Hf4FeZn3 in P4/mmm, spins ferromagnetic by DFT-PBEsol → magnetic moment 0.06 μB per atom